Simulation summary

At the DD-RSH-CAM level, chalcopyrite-type P2SiZn (+1% (001) biaxial strain) shows a computed smallest direct gap of 1.850 eV. Experimentally, unstrained P2SiZn (I-42d) has a smallest direct gap of 3.03 eV (80 K, thermoreflection).
At the HSE12 level, FeO6Pb2W (space group No. 225) shows a largest spin moment on one atom of 4.045 μB.
According to HISS, AuInNi2Sn2 (space group No. 115) has a computed band gap of 0.00 eV.
At the HSE06 level, MnZnCo2Se4 (space group P-42m) shows a largest spin moment on one atom of 4.436 μB and an energy of mixing from MnCo3Se4 and MnZn3Se4 in the P-43m structure of -4.735 meV/atom.